Calculated properties

Formula	Space group	Case	Functional	Remark	Result
C	Fd-3m	Na on C's site, charge -1, spin 1, about C2v symmetry, nucleus: C with 4 C at 1.52 to 1.55 Å, 2.25 Å from the atom with the most spin, mean of 4 alike	DD-PBE0 on HSE06 geometries	-	isotropic ¹³C hyperfine coupling constant 19.8 MHz; dipolar part of the ¹³C hyperfine interaction, (A∥ − A_iso)/2 2.31 MHz; Voronoi spin population of the atom 0.037 electrons
4H-silicon carbide	-	N_{C}–Be_{Si}, 4H polytype, charge 0, spin 1/2, on the hexagonal site of C and the hexagonal site of Si, about Cs symmetry, nucleus: C with 4 Si at 1.88 to 1.89 Å, 2.98 Å from the atom with the most spin	r2SCAN on HSE06 geometries	in a test radical the isotropic part was over 25% off the all-electron value	isotropic ¹³C hyperfine coupling constant 10.4 MHz; dipolar part of the ¹³C hyperfine interaction, (A∥ − A_iso)/2 4.45 MHz